First-principles data

1. Cd5HgSeTe5 in P3m1, Sb substituting for Hg, 1 in 4: DFT-r2SCAN a 4.596 angstrom, c lattice constant 22.72 angstrom, mean dopant–neighbour distance over the 4 closest atoms 3.055 angstrom, relative change in mean atomic volume 1.192 %